Calculated properties

Compound; Symmetry; System; Functional; μh (AMSET, 900 K, second-best axis) [cm²/Vs]; Ratio of POP to total scattering rate for holes in the pristine crystal at T = 900 K [%]; Polar optical phonon scattering rate of holes in the pure crystal at 900 K [per ps]; Hole drift mobility μ computed using AMSET at a carrier density of 10¹⁹ cm⁻³ and 900 K [cm²/Vs]; AMSET electrical conductivity at 900 K for a hole concentration of 10¹⁹ cm⁻³ [S/cm]; Peak thermoelectric power factor (PF) for holes along the most favorable axis calculated with AMSET at 900 K [μW/(cm K²)]
Ca1 Cd2 O3; Immm; temperature: 900, carriers: holes, doping: 19; r²SCAN; 1; 98; 806.1; 1; 2; 22.0